## silicon carbide (F-43m, #216), S on C's site at the antiphase boundary on (110), after shear displacement parallel to the boundary plane, starting from the ideal structure, defect charge q = 0
DFT-r2SCAN results
remark: not checked against measurements; the reference site may not be converged; the charge may not stay on the guest
E_seg at the site nearest the fault plane, negative for binding: -0.394 eV

## Ru (P63/mmc), Si on Ru's site at the coherent twin boundary on (10-11)
DFT-r2SCAN results
remark: not checked against measurements
segregation energy E_seg at the fault-plane site with the smaller atomic volume, negative if segregation is favourable: -0.792 eV

## germanium (Fd-3m, #227), interstitial Au at the extrinsic stacking fault on (111), net charge +1 e
PBEsol on rescaled r2SCAN geometries (VASP) results
remark: not checked against measurements; the reference site may not be converged
E_seg at the lowest-energy site in or beside the fault (negative means bound): -0.114 eV

## Ni/Si-terminated NiSi(111) with one Si atom 2.5 Å below the surface replaced by O, lattice parameters b < a < c, O moves off the lattice site on relaxation
r2SCAN+rVV10 on rescaled rev-vdW-DF2 geometries results
remark: the same calculation in rev-vdW-DF2 missed its lab check on pure metals; a whole plane shifted sideways, so it may depend on the slab's size; metastable, as the impurity lies over 1 eV lower away from the site; reference state: a whole plane shifted sideways, so it may depend on the slab's size
E_segr from a like site at 4.9 Å depth to this site (negative if exothermic): -0.09 eV

## gallium(III) nitride (P63mc, #186), Sn on Ga's site at the prismatic stacking fault on (11-20), fault vector 1/2[1-101], defect charge q = +1
PBEsol on r2SCAN geometries results
remark: not checked against measurements
E_seg at the site nearest the fault plane, negative for binding: -0.044 eV

## Si (P63/mmc), Sc on Si's site at the I3 (T2) stacking fault on (0001), charge -1
PBEsol on rescaled r2SCAN geometries (VASP) results
remark: not checked against measurements; a lower structure may be missing
E_seg at the site nearest the fault plane, negative for binding: 0.120 eV
E_seg at the most stable site near the fault, negative for binding: -0.202 eV

## B in place of one Si atom in the top plane of the Si-terminated CoSi2(111) surface
rev-vdW-DF2 results
remark: this method missed its lab check on pure metals; the thin clean slab is slightly more stable with its upper planes slid; reference state: a whole plane shifted sideways, so it may depend on the slab's size
E_segr from a like site at 6.1 Å depth to this site (negative if exothermic): -0.16 eV

## Ta_Co defect 0.9 Å beneath the Co/Si-terminated (100) surface of CoSi
r2SCAN+rVV10 on rescaled rev-vdW-DF2 geometries results
remark: the same calculation in rev-vdW-DF2 missed its lab check on pure metals; the slab may have a lower magnetic state
E_segr from a like site at 4.3 Å depth to this site (negative if exothermic): -1.98 eV

## O substituted for one Ta atom 0.9 Å beneath the N-terminated (10-11) surface of ε-TaN, O shifts off the site during geometry optimization
RPBE on rescaled rev-vdW-DF2 geometries results
remark: the same calculation in rev-vdW-DF2 missed its lab check on pure metals; a host atom moved far off its site; metastable, as the impurity lies over 1 eV lower away from the site; reference state: metastable, as the impurity lies over 1 eV lower away from the site
E_segr from a like site at 3.3 Å depth to this site (negative if exothermic): -1.91 eV

## indium(III) arsenide (F-43m, #216), Ge on As's site at the coherent twin boundary on (111), rotation-type twin, total supercell charge -1
PBEsol on r2SCAN geometries results
remark: not checked against measurements
dopant segregation energy at the site closest to the fault plane, taken from the side of the polar fault with the lower dopant energy, negative values meaning segregation is favored: 0.021 eV
dopant segregation energy at the most favorable site near the fault, taken from the side of the polar fault with the lower dopant energy, negative values meaning segregation is favored: 0.008 eV

## tungsten (Im-3m, #229), Te on W's site at the coherent twin boundary on (112)
PBEsol on r2SCAN geometries results
remark: not checked against measurements
E_seg at the site nearest the fault plane, negative for binding: -0.387 eV
E_seg at the most stable site near the fault, negative for binding: -0.560 eV

## substitutional Ag at a top-layer Ni site of the Ni-terminated δ-Ni2Si(100) surface, shortest axis b, longest axis c
RPBE on rescaled rev-vdW-DF2 geometries results
remark: the same calculation in rev-vdW-DF2 missed its lab check on pure metals
E_segr from a like site at 4.4 Å depth to this site (negative if exothermic): -1.37 eV

## indium(III) phosphide (F-43m, #216), B on In's site at the intrinsic stacking fault on (111), net charge 0 e
r2SCAN (VASP) results
remark: not checked against measurements
E_seg at the site nearest the fault plane, negative for binding: 0.040 eV
E_seg at the most stable site near the fault, negative for binding: -0.015 eV

## InN (P63mc), interstitial H at the I1 stacking fault on (0001), charge +1
DFT-r2SCAN results
remark: not checked against measurements
minimum segregation energy over sites in the planar fault, for the side of the polar fault on which the defect has the lower energy, negative if bound to the fault: -0.019 eV

## boron nitride (F-43m, #216), Fe on B's site at the coherent twin boundary on (111), rotation-type twin, total supercell charge 0
HSE06 on r2SCAN geometries results
remark: not checked against measurements; the reference site may not be converged; the guest's magnetic state differs between sites; this method finds another magnetic state
E_seg at the site nearest the fault plane, negative for binding: -0.332 eV
E_seg at the most stable site near the fault, negative for binding: -0.413 eV

## iridium (Fm-3m, #225), Bi on Ir's site at the intrinsic stacking fault on (111)
DFT-r2SCAN results
remark: not checked against measurements
E_seg at the site nearest the fault plane, negative for binding: -0.333 eV

## copper (Fm-3m, #225), interstitial C at the intrinsic stacking fault on (111)
RPBE on r2SCAN geometries results
remark: not checked against measurements
minimum segregation energy over the fault sites (E_seg < 0 when bound): -0.166 eV

## gallium antimonide (F-43m, #216), Si on Ga's site at the intrinsic stacking fault on (111), net charge +1 e
DFT-r2SCAN results
remark: not checked against measurements
dopant segregation energy at the site closest to the fault plane, taken from the side of the polar fault with the lower dopant energy, negative values meaning segregation is favored: -0.007 eV

## C_Rh in RhSi(011) (structure type MnP, Si termination, depth 0.5 Å), lattice parameters b < a < c, C moves off the lattice site on relaxation
r2SCAN+rVV10 on rescaled rev-vdW-DF2 geometries results
remark: the same calculation in rev-vdW-DF2 missed its lab check on pure metals; reference state: a whole plane shifted sideways, so it may depend on the slab's size
E_segr from a like site at 3.3 Å depth to this site (negative if exothermic): -0.13 eV

## tantalum metal (Im-3m, #229), interstitial H at the coherent twin boundary on (112), with an in-plane translation away from the ideal structure
PBEsol on r2SCAN geometries results
remark: not checked against measurements
minimum segregation energy over the fault sites (E_seg < 0 when bound): 0.030 eV
E_seg at the most stable site near the fault, negative for binding: 0.039 eV

## carbon (Fd-3m, #227), Si on C's site at the coherent twin boundary on (111), net charge 0 e
HSE06 on r2SCAN geometries results
remark: not checked against measurements
E_seg at the site nearest the fault plane, negative for binding: -0.206 eV

## RhAl (Pm-3m), Mo on Rh's site at the antiphase boundary on (110), with a shift of 1/2[1-11], after sliding sideways from the ideal structure
RPBE on r2SCAN geometries results
remark: not checked against measurements; the reference site may not be converged; the guest's magnetic state differs between sites
E_seg at the site nearest the fault plane, negative for binding: 0.420 eV
E_seg at the most stable site near the fault, negative for binding: 0.338 eV

## CdTe (F-43m), interstitial He at the coherent twin boundary on (111), a rotation twin, charge 0
DFT-r2SCAN results
remark: not checked against measurements
minimum segregation energy over the fault sites (E_seg < 0 when bound): -0.075 eV

## rhodium metal (Fm-3m, #225), Rh vacancy at the intrinsic stacking fault on (111)
DFT-r2SCAN results
remark: not checked against measurements
E_seg at the site nearest the fault plane, negative for binding: -0.263 eV

## AlAs (F-43m), C on As's site at the antiphase boundary on (110), after sliding sideways from the ideal structure, charge -1
PBEsol on r2SCAN geometries results
remark: not checked against measurements; the reference site may not be converged
E_seg at the site nearest the fault plane, negative for binding: 0.316 eV
E_seg at the most stable site near the fault, negative for binding: -0.136 eV

## substitutional Ni atom in the top layer of Pt(111)
r2SCAN+rVV10 on rescaled rev-vdW-DF2 geometries results
remark: the same calculation in rev-vdW-DF2 missed its lab check on pure metals; reference state: magnetic, but relaxed without spin
E_segr from a like site at 4.6 Å depth to this site (negative if exothermic): 0.61 eV

## GaP (F-43m), Ge on P's site at the antiphase boundary on (110), after sliding sideways from the ideal structure, charge -1
PBEsol on rescaled r2SCAN geometries (VASP) results
remark: not checked against measurements; the reference site may not be converged
E_seg at the site nearest the fault plane, negative for binding: -0.346 eV

## gallium(III) arsenide (F-43m, #216), Zr on Ga's site at the antiphase boundary on (110), after shear displacement parallel to the boundary plane, starting from the ideal structure, defect charge q = +1
HSE06 on r2SCAN geometries (VASP) results
remark: not checked against measurements
E_seg at the site nearest the fault plane, negative for binding: 0.573 eV
E_seg at the most stable site near the fault, negative for binding: -0.068 eV

## P in place of one Al atom in the top plane of the Al-terminated NiAl(100) surface
r2SCAN+rVV10 on rescaled rev-vdW-DF2 geometries results
remark: the same calculation in rev-vdW-DF2 missed its lab check on pure metals; metastable, as the impurity lies lower away from the site; reference state: run without spin, though it may be magnetic
E_segr from a like site at 5.7 Å depth to this site (negative if exothermic): -1.26 eV

## IrSi(011) slab with one Ga atom substituted at the Ir site 0.8 Å below its Si-terminated surface, lattice parameters b < a < c, Ga moves off the lattice site on relaxation
rev-vdW-DF2 results
remark: this method missed its lab check on pure metals; reference state: a whole plane shifted sideways, so it may depend on the slab's size
E_segr from a like site at 3.5 Å depth to this site (negative if exothermic): -0.62 eV

## Al (Fm-3m), interstitial He at the intrinsic stacking fault on (111)
PBEsol on rescaled r2SCAN geometries (VASP) results
remark: not checked against measurements
minimum segregation energy over the fault sites (E_seg < 0 when bound): -0.233 eV

## zinc(II) oxide (P63mc, #186), interstitial He at the prismatic stacking fault on (11-20), fault vector 1/2[1-101], defect charge q = 0
DFT-r2SCAN results
remark: not checked against measurements
minimum segregation energy over the fault sites (E_seg < 0 when bound): -0.715 eV